LuFe4P12 (Im-3): theory against experiment

Lattice constant a: calculated: DFT (LDA) 7.655 Å | lab: 7.777 Å (filled skutterudite)